Calculated properties

Task: estimate the LDA result for orthorhombic MoNb in Imm2.
Answer: E_form -0.11 eV atom⁻¹

Q: What does HSE12 give for monoclinic Cd₄AtI₇ in Cm (remark: doubtful)?
A: The electron effective mass is 0.42 m_0.

Task: estimate the LDA result for trigonal TiHf₂S₄Se₂ in P3̄m1.
Answer: density of states within about 0.2 eV of the Fermi energy 0.130 states/eV per atom

Q: What does PBEsol give for FeCoNi6 in Cmcm?
A: The longest Ni–neighbour distance in the first coordination sphere is 2.486 Å.

Task: estimate the HSE06+D3(BJ) result for triclinic C₁₇H₁₃F₃O₅S in P1̄ (P = 2 GPa) (remark: doubtful).
Answer: electron effective mass 3.60 m_0

Task: estimate the PBEsol result for Hf11Ru in Immm (on the lattice of Nb11Ru).
Answer: density of states within about 0.4 eV of the Fermi energy 1.091 states/eV per atom

Q: What does PBEsol give for tetragonal Al₈Au in I4/mmm (under biaxial strain of +1.5% in the (100) plane)?
A: The density of states within about 0.2 eV of the Fermi energy is 0.339 states/eV per atom, the total energy per atom referenced to zero strain is 3.838 meV per atom and the mean biaxial stress (tension positive) is 2.407 GPa.

Q: What does PBEsol give for UFe2Si2 in I4/mmm (+1.5% biaxial strain in the (001) plane) (remark: without LO-TO splitting)?
A: The top zone-centre optical mode is 473 1/cm.